Computed values

GeLa$_{6}$Zn (space group I4/mmm, no. 139)
functional: r2SCAN
remark: elastically unstable
elastic constant (C11): 54.3 GPa
elastic constant (C12): 39.6 GPa
elastic constant (C13): 29.2 GPa
elastic constant (C33): 51.8 GPa
elastic constant (C44): 20.9 GPa
elastic constant (C66): -3.7 GPa

S$_{2}$Sb (space group P2$_{1}$, no. 4)
functional: r2SCAN+rVV10
elastic constant (C44): 14.2 GPa
elastic constant (C55): 23.3 GPa
elastic constant (C66): 15.2 GPa
elastic constant (C15): -4.7 GPa
elastic constant (C25): -1.1 GPa
elastic constant (C35): 8.9 GPa

gold(I) bromide (space group P4$_{2}$/ncm, no. 138)
functional: r2SCAN+rVV10
elastic constant (C11): 31.8 GPa
elastic constant (C12): 22.0 GPa
elastic constant (C13): 15.4 GPa
elastic constant (C33): 23.8 GPa
elastic constant (C44): 9.7 GPa
elastic constant (C66): 14.0 GPa

NbNi$_{2}$ (space group I4/mmm, no. 139)
functional: r2SCAN
elastic constant (C11): 271 GPa
elastic constant (C12): 221 GPa
elastic constant (C13): 147 GPa
elastic constant (C33): 392 GPa
elastic constant (C44): 76.0 GPa
elastic constant (C66): 128 GPa

CaS$_{4}$Sc$_{2}$Y (space group P2/m, no. 10)
functional: r2SCAN
elastic constant (C46): 25.2 GPa

FeTe$_{3}$V (space group P2$_{1}$/m, no. 11)
functional: r2SCAN+rVV10
elastic constant (C11): 35.2 GPa
elastic constant (C12): 13.2 GPa
elastic constant (C13): 16.0 GPa
elastic constant (C22): 68.6 GPa
elastic constant (C23): 16.7 GPa
elastic constant (C33): 68.7 GPa

Ag$_{3}$STe (space group P$\bar{1}$, no. 2)
functional: r2SCAN
elastic constant (C45): -1.7 GPa
elastic constant (C46): 1.4 GPa
elastic constant (C56): -1.1 GPa

BiCl$_{3}$O$_{3}$Sr$_{3}$ (space group Pnma, no. 62)
functional: r2SCAN
elastic constant (C11): 85.6 GPa
elastic constant (C12): 31.6 GPa
elastic constant (C13): 18.3 GPa
elastic constant (C22): 89.1 GPa
elastic constant (C23): 24.5 GPa
elastic constant (C33): 34.8 GPa